Calculations on monoclinic ZrO₂ (P21/c) with Al on 6.25% of its metal sites, 1.56% of its O sites vacant as charge compensation and an extra 3.12% vacant without it (unstressed, disorder represented by a single Zr₃₀Al₂O₆₁ quasirandom cell) with r2SCAN+rVV10 (remark: not checked against measurements) yield a ⟨ε^S⟩, static relative permittivity of 19.2, an average ion-clamped dielectric constant ε∞ of 5.30, a lowest eigenvalue of the clamped static dielectric tensor of 15.7, an intermediate principal low-frequency dielectric constant at constant strain, ionic plus electronic of 20.0 and a largest principal static dielectric constant at fixed strain of 22.0. Calculations on P21/c-phase Hf₀.₅Zr₀.₅O₂ with an uncompensated oxygen-vacancy concentration of 1.56% of oxygen sites (0% biaxial strain relative to the polar phase's (111) plane, lowest-energy orientation for this phase, one Hf₁₆Zr₁₆O₆₃ SQS cell) with r2SCAN (remark: not checked against measurements; the monoclinic phase is strongly distorted) yield a ⟨ε^S⟩, static relative permittivity of 25.5, an εzz(0) at fixed strain, z along the film normal, long axis ≈55° and twofold axis ≈55° from z, z within its acute angle of 21.5, an average ion-clamped dielectric constant ε∞ of 4.86, a lowest eigenvalue of the clamped static dielectric tensor of 16.2, an intermediate principal low-frequency dielectric constant at constant strain, ionic plus electronic of 23.8 and a largest principal static dielectric constant at fixed strain of 36.6. With PBEsol, we obtain for tetragonal (P42/nmc) HfO2 with Ce on 12.5% of the cation sites, with the dopants filling adjacent cation planes in turn, normal to the polar phase's c axis (stress-free, Hf28Ce4O64 cell) (remark: the same calculation in r2SCAN+rVV10 missed its lab check; the tetragonal cell is distorted, and is tetragonal only on average) a ⟨ε^S⟩, static relative permittivity of 30.9, a lowest eigenvalue of the clamped static dielectric tensor of 27.3, an intermediate principal low-frequency dielectric constant at constant strain, ionic plus electronic of 32.3 and a largest principal static dielectric constant at fixed strain of 33.1. With r2SCAN+rVV10, we obtain for ZrO₂ (Pca2₁) ((101) growth plane, 0% biaxial strain) (remark: not checked against measurements) a ⟨ε^S⟩, static relative permittivity of 25.0, a static dielectric constant normal to the film at fixed strain of 24.1, an average ion-clamped dielectric constant ε∞ of 5.06, an ε11^S (static, a = long axis) of 21.4, a constant-strain static dielectric constant, b-axis component of 26.9 and a static dielectric constant parallel to the polarization axis c at constant strain of 26.7. With r2SCAN, we obtain for Sc/Ta co-substituted Pca2₁ HfO₂ (Sc on 12.5% of cation sites, Ta on 12.5% of cation sites) (unstressed, disorder represented by a single Hf₂₄Sc₄Ta₄O₆₄ quasirandom cell) a ⟨ε^S⟩, static relative permittivity of 22.9, an ε11^S (static, a = long axis) of 20.3, a constant-strain static dielectric constant, b-axis component of 25.0 and a static dielectric constant parallel to the polarization axis c at constant strain of 23.5. With HSE06, we obtain for polar orthorhombic (Pca21) ZrO2 with Al on 6.25% of the cation sites, Y on 6.25% of the cation sites and compensating vacancies on 3.12% of the O sites (stress-free, one quasi-random Zr28Al2Y2O62 cell) (remark: a more distorted form of the stress-free polar phase is lower) a ⟨ε^S⟩, static relative permittivity of 25.2, an ε11^S (static, a = long axis) of 19.8, a constant-strain static dielectric constant, b-axis component of 27.3 and a static dielectric constant parallel to the polarization axis c at constant strain of 28.6. Calculations on polar orthorhombic (Pca2_1) HfO₂, Gd on 6.25% of cation sites, Sc on 6.25% of cation sites, compensating O vacancies on 3.12% of O sites (unstressed, disorder represented by a single Hf₂₈Gd₂Sc₂O₆₂ quasirandom cell) with r2SCAN+rVV10 yield a ⟨ε^S⟩, static relative permittivity of 21.1, an ε11^S (static, a = long axis) of 18.9, a constant-strain static dielectric constant, b-axis component of 21.6 and a static dielectric constant parallel to the polarization axis c at constant strain of 22.8. With r2SCAN, we obtain for m-phase Hf₀.₅Zr₀.₅O₂ (P21/c) containing gadolinium at 3.12% and tantalum at 3.12% of all cations (unstressed, disorder represented by a single Hf₁₅Zr₁₅GdTaO₆₄ quasirandom cell) a ⟨ε^S⟩, static relative permittivity of 19.2, a lowest eigenvalue of the clamped static dielectric tensor of 15.7, an intermediate principal low-frequency dielectric constant at constant strain, ionic plus electronic of 20.0 and a largest principal static dielectric constant at fixed strain of 21.8. Calculations on ZrO₂:Ce (6.25 cat%) in the monoclinic P21/c phase (-3% biaxial strain relative to the polar phase's (001) plane, lowest-energy orientation for this phase, one Zr₃₀Ce₂O₆₄ SQS cell) with r2SCAN (remark: not checked against measurements; the monoclinic phase is strongly distorted) yield a ⟨ε^S⟩, static relative permittivity of 21.3, a clamped out-of-plane static dielectric constant with the long axis normal to the film and the 2-fold axis in-plane of 18.6, an average ion-clamped dielectric constant ε∞ of 4.97, a lowest eigenvalue of the clamped static dielectric tensor of 18.0, an intermediate principal low-frequency dielectric constant at constant strain, ionic plus electronic of 20.3 and a largest principal static dielectric constant at fixed strain of 25.6. With r2SCAN+rVV10 with PBEsol's Born charges and ε∞, we obtain for rutile-type TiO₂ with 1 Y and 1 Ta substituted on the Ti sublattice per 16-formula-unit cell (single-domain Cm phase, lowest-energy configuration sampled, clamped at its stress-free lattice, 0 K, parent rutile axes ordered a ≤ b) (remark: this method missed its lab check; the rutile cell can't hold a distortion that may lower it; a very soft mode makes the permittivity uncertain along one axis; functionals disagree on how polar it is; the cell is polar, so this may be a frozen ferroelectric's response; undoped rutile TiO2 comes out much too soft) an average static dielectric constant of 387, a static κ along the a axis of 427, a total (electronic + ionic) dielectric constant along b of 427 and a static permittivity parallel to the c axis of 309. With LDA, we obtain for perovskite SrHfO3 with 1 Sc for Hf and 1 Nb for Hf in 8 formula units (lowest arrangement found, stress-free, space group P-1, pseudocubic axes a ≤ b ≤ c, single domain at 0 K and fixed strain) (remark: the same calculation in r2SCAN+rVV10 missed its lab check) an average static dielectric constant of 32.0, a static κ along the a axis of 30.8, a total (electronic + ionic) dielectric constant along b of 33.0 and a static permittivity parallel to the c axis of 32.3. Calculations on the polar Pca2₁ phase of HfO₂ with 6.25 cat.% Yb and compensating vacancies on 1.56% of O sites (unstressed, disorder represented by a single Hf₃₀Yb₂O₆₃ quasirandom cell) with PBEsol yield a ⟨ε^S⟩, static relative permittivity of 22.1, an ε11^S (static, a = long axis) of 19.7, a constant-strain static dielectric constant, b-axis component of 23.9 and a static dielectric constant parallel to the polarization axis c at constant strain of 22.7.